Simulation summary

[HSE06] titanium atom replacing tungsten next to a missing selenium atom in a free-standing 2H-WSe2 monolayer (remark: not checked against measurements): formation energy when neutral (from hcp Ti, bcc W and solid Se) = 2.10 eV
[rev-vdW-DF2] NO_Te defect in free-standing single-layer 2H-MoTe2 (remark: not checked against measurements): formation energy when neutral (from N2 gas, O2 gas and solid Te) = -0.14 eV
[rev-vdW-DF2] substitutional Y on the S site in freestanding 2H-MoS2 monolayer (remark: a lower bound, as the guest's own compounds aren't counted; not checked against measurements): formation energy of the neutral defect (Mo-rich, Y from hcp Y) = 0.02 eV, formation energy of the neutral defect (S-rich, Y from hcp Y) = 1.36 eV
[HSE06] Ga_Sn defect in a free-standing 1T-SnSe2 monolayer (remark: not checked against measurements): formation energy in the 0 charge state from solid Ga and α-Sn = 0.85 eV
[r²SCAN+rVV10] adatom of O on free-standing puckered monolayer SnS (remark: not checked against measurements): ΔH_f(q = 0) vs O2 gas = -1.14 eV
[rev-vdW-DF2] Ir on Mo's site in free-standing monolayer 2H-MoSe2 (remark: a lower bound, as the guest's own compounds aren't counted; not checked against measurements): ΔE_f, neutral charge state, Mo-rich, Ir supplied by fcc Ir = 3.31 eV, ΔE_f, neutral charge state, Se-rich, Ir supplied by fcc Ir = 1.46 eV
[r²SCAN+rVV10] Ga-site Zn in free-standing GaS single layer (remark: not checked against measurements): formation energy when neutral (from hcp Zn and solid Ga) = 1.01 eV
[HSE06] Sb on B's site beside a vacancy of N in free-standing monolayer h-BN (remark: depends on the cell's size; not checked against measurements): formation energy when neutral (from solid Sb, α-B and N2 gas) = 9.12 eV
[HSE06] Au adatom defect on a suspended 1T-SnS2 monolayer (remark: not checked against measurements): E_f(q = 0), μ_Au = μ(fcc Au) = 1.65 eV
[HSE06] substitutional As on the S site in freestanding 2H-WS2 monolayer (remark: not checked against measurements): formation energy in the 0 charge state from solid As and α-S = 2.41 eV
[rev-vdW-DF2] Cl_S point defect in unsupported puckered 2D GeS (remark: the same atoms are lower as another defect; not checked against measurements): charge-neutral formation energy with respect to Cl2 gas and α-sulfur = 0.53 eV
[HSE06] hydrogen adatom on a single layer of InSe in vacuum, with no substrate (remark: the same atoms are lower as another defect; not checked against measurements): ΔH_f(q = 0) vs H2 gas = 1.71 eV